Simulation summary

Crystal & Case & Functional & Remark & Result \\
\hline
the reaction Ru(CH3CH)Cp(CO)2* → RuCp(CO)2* + CH3CH* on Ru(10-15) & - & optB88-vdW//rev-vdW-DF2 & this method puts whole depositions too far uphill & reaction energy for separately adsorbed reactants and products -1.46 eV \\
clean Mo(110) & reaction MoO2Cl2 → MoO2Cl* + Cl* at a full inhibitor layer of HCOOH (bound by HCOOH → CHO2* + ½ H2; 7.2 per nm²), 1.54 nm² cell & optB88-vdW//r²SCAN+rVV10 & not checked against measurements & reaction energy to the adsorbed products, relative to the separated reactants 0.45 eV \\
the reaction iPr-amd* + N2H4* → HiPr-amd* + NH2NH* on Cu(111) & HiPr-amd: N,N'-diisopropylacetamidine, iPr-amd: N,N'-diisopropylacetamidinate & r²SCAN+rVV10//rev-vdW-DF2 & not checked against measurements & reaction energy for separately adsorbed reactants and products -0.15 eV \\
methylated amorphous SiO2 (a model of SiOCH), with 2.8 Si-CH3 and 1.4 OH per nm² & reaction Ru(C6H6)(chd) → Ru(C6H6)* + chd (with further changes of bonds; Ru(C6H6)(chd) = (benzene)(1,3-cyclohexadiene)ruthenium), 1.45 nm² cell & ωB97M-V//r²SCAN+rVV10 & not checked against measurements; one patch of a glass that a learned potential made; other bonds change too; the slab may have a lower form & reaction energy including product desorption, relative to the separated reactants 1.25 eV \\
C$_2$H$_4$(a) → 2 CH$_2$(a) over Ir(211) & - & rev-vdW-DF2 & not checked against measurements & reaction energy for separately adsorbed reactants and products -0.19 eV \\
bare W(110) & reaction MoO2Cl2 → MoO2Cl* + Cl* at a full inhibitor layer of aniline (bound by aniline → C6H6N* + ½ H2; 2.0 per nm²), less one molecule per cell,, 1.48 nm² cell & r²SCAN+rVV10 & not checked against measurements & reaction energy to the adsorbed products, relative to the separated reactants -5.47 eV \\
hydrogen transfer from adsorbed C$_2$H$_6$ to the N-terminated ε-TaN(10$\bar{1}$1) surface to form adsorbed C$_2$H$_5$ & - & optB88-vdW//rev-vdW-DF2 & not checked against measurements & reaction energy for separately adsorbed reactants and products -0.93 eV \\
a-HfO$_2$ (6.7 OH/nm²) & reaction O-H* + Hf(MeCp)2Me(OMe) → O-Hf(MeCp)2Me* + MeOH (Hf(MeCp)2Me(OMe) = methoxo(methyl)bis(methylcyclopentadienyl)hafnium) at a full inhibitor layer of (dimethylamino)trimethylsilane (bound by SiMe3(NMe2) + H* → SiC3H9* + C2H7N; 2.5 per nm²), 1.19 nm² cell & HSE06-D3(BJ)//r²SCAN+rVV10 & not checked against measurements; a surface atom is drawn up, over an unknown barrier; one patch of a glass that a learned potential made & reaction energy to the adsorbed products, relative to the separated reactants 1.28 eV; reaction energy including product desorption, relative to the separated reactants 1.10 eV \\
reaction C6H6* → cyclo[CCHCHCHCHCH]* + H* on Si-terminated tetragonal MoSi2(112) & - & optB88-vdW//rev-vdW-DF2 & not checked against measurements & reaction energy for separately adsorbed reactants and products -0.40 eV \\
elementary step CH$_2$C* + * → CH$_2$* + C* on Rh(211) & - & r²SCAN+rVV10//rev-vdW-DF2 & not checked against measurements; the slab's lower magnetic state isn't used & reaction energy for separately adsorbed reactants and products -0.04 eV \\
loss of SiI$_3$ from cyclo[C(CH$_2$CH$_3$)(SiI$_3$)CHCHCHCH](a) to give EtCp(a) + SiI$_3$(a) on CoSi$_2$ (Si-terminated (111) surface) & - & optB88-vdW//rev-vdW-DF2 & not checked against measurements & reaction energy for separately adsorbed reactants and products -1.10 eV \\
Al–N(CH$_3$)$_3$ bond cleavage, Al(N(CH$_3$)$_3$)* → Al* + N(CH$_3$)$_3$*, on Al/Rh-terminated RhAl (110) & - & RPBE//rev-vdW-DF2 & this method puts whole depositions too far uphill & reaction energy for separately adsorbed reactants and products 0.79 eV \\